First-principles data

quartz (SiO₂) (P3₂21), Sn_Si defect, charge -1, spin 1/2, about C1 symmetry, nucleus: O with 1 Si at 1.59 Å and 1 Sn at 2.07 Å, 2.07 Å from the atom with the most spin by PBEsol on HSE06 geometries (remark: a lower, rearranged state exists) -> isotropic ¹⁷O HFCC -107 MHz, uniaxial hyperfine constant b of the oxygen-17 nucleus (A∥ = a + 2b) -29.9 MHz, ¹⁷O quadrupole coupling constant 3.61 MHz, integrated spin magnetization in the atom's Voronoi volume 0.190 electrons
Si(100)-(2×1), with one Cl on each dimer atom, F atom (in F4Hf; bonded to Hf; one of 3 alike) of reacted HfF4 (turned into ClF4Hf (with Cl from the slab, on Si)), coverage 0.85 per nm² by r2SCAN+rVV10 (remark: other products may be lower) -> F-Hf bond distance 1.89 Å, height above the topmost non-hydrogen atom of the adsorbate-free surface 1.4 Å
dissociative attachment (e + CoO → Co + O⁻, gas phase) by CCSD(T)//ωB97X-D3(BJ) (remark: not checked against measurements; some of this molecule's thresholds have a large triples correction) -> minimum energy thermochemically required for the reaction at 0 K 3.10 eV
4H-SiC (P6₃mc), P_Si-Cᵢ associate, 4H polytype, charge -1, C1 but nearly Cs symmetry, local vibrational mode: the 3rd highest of 3, in a phonon gap by HSE06 at r2SCAN's lattice (remark: its lab check passed, but had no case like this) -> harmonic vibrational wavenumber 669 cm^-1
surface reaction MoCl₅_ads → MoCl₄_ads + Cl_ads on Mo(110) with 3.6 × 10¹⁴ cm⁻² of preadsorbed C₂H₅, in-plane cell area 1.12 nm² by rev-vdW-DF2 (remark: this method missed its lab check on clean surfaces' barriers; the layer rearranges into a higher form than its reference, and a lower one may exist; it may split as it lands; only an estimate, as no saddle converged; further bonds break past the saddle) -> activation barrier relative to the adsorbed reactant 0.21 eV
gas-phase abstraction MoH2Cp2 + Cl → MoHCp2 + HCl by ωB97M-V//ωB97X-D3(BJ) (remark: this method missed its lab check on transition metals' reaction enthalpies) -> enthalpy of reaction at 298 K -154.6 kJ/mol, free enthalpy of reaction ΔrG at 100 °C and 1 bar -166.4 kJ/mol, free enthalpy of reaction ΔrG at 200 °C and 1 bar -169.3 kJ/mol, free enthalpy of reaction ΔrG at 300 °C and 1 bar -172.1 kJ/mol, free enthalpy of reaction ΔrG at 400 °C and 1 bar -174.7 kJ/mol
polar orthorhombic (Pca21) HfO2 with Al on 6.25% of the cation sites and compensating vacancies on 1.56% of the O sites, (001) film at -3% biaxial strain, one quasi-random Hf30Al2O63 cell by PBEsol (remark: not checked against measurements) -> calculated Eg (counting any defect levels) 3.87 eV
clean Cu(111) vs. amorphous SiO₂ with 4.1 OH/nm², initial uptake of HfCl4 after the inhibitor (dimethylamino)trimethylsilane (100 Pa; a layer with a one-molecule gap in each cell wherever it stays), precursor partial pressure 10 Pa by transition-state theory on rev-vdW-DF2//r2SCAN+rVV10 (no better than guessing on published processes) (remark: this method missed its lab check on sticking probabilities; first steps on ideal surfaces, not a film's selectivity; one patch of a glass that a learned potential made; the limits are for a further step that takes 1 s or no time; the slab has a lower form; this approach missed its lab check on selectivity; uptake on SiO2 may be too high) -> log10 uptake-rate ratio, Cu(111) over SiO₂, at 150 °C (lower bound) -5.7, log10 uptake-rate ratio, Cu(111) over SiO₂, at 250 °C (lower bound) -6.8, maximum log10 ratio of uptake rates, Cu(111) over SiO₂, at 150 °C (upper bound) 3.1, maximum log10 ratio of uptake rates, Cu(111) over SiO₂, at 250 °C (upper bound) 3.4
fragmentation of an isolated HfF₂(OH)₂ molecule into HfF₂(OH)⁻ and OH upon electron attachment by B2GP-PLYP-D3(BJ)//ωB97X-D3(BJ) (remark: not checked against measurements) -> minimum energy thermochemically required for the reaction at 0 K 4.81 eV
gadolinium-doped zinc blende Al₀.₇₅Sc₀.₂₅N, 16.7 at.% on the cation sublattice, σ = 0, single SQS configuration, Al₂₈Sc₁₂Gd₈N₄₈ by r2SCAN+rVV10 -> mean Bader net atomic charge on aluminum 2.48 e, mean Bader net atomic charge on scandium 1.85 e, mean Bader net atomic charge on gadolinium 1.83 e, mean Bader net atomic charge on nitrogen -2.21 e
orthorhombic TiSi₂ (Fddd), freestanding [100]-oriented nanowire, 0.58 nm in diameter,, a shortest and c longest, Ti₃Si₆ per period, 9 atoms in total, 300 K, current parallel to the wire by RPBE on rescaled r2SCAN geometries (remark: not checked against measurements; partly reconstructed from the ideal cut; gapped, so only thermal carriers conduct and the value is very unsure) -> ballistic conductance 0.0672 G₀, ballistic electrical conductance divided by cross-section area 0.0194 ×10¹⁵ S/m², ballistic conductance per unit area normalised by its bulk value 0.0293, (σ/τ)/(σ/τ)_bulk at equal constant τ 0.0071
single Co adatom on Rh(1 ML, pseudomorphic)/Ru(0001) by transition-state theory on r2SCAN+rVV10 (remark: not checked against measurements; the added element's arrangement is assumed) -> jump rate per path along the easiest diffusion direction at 25 °C 1.6e+10 s⁻¹, jump rate per path along the easiest diffusion direction at 100 °C 4.2e+10 s⁻¹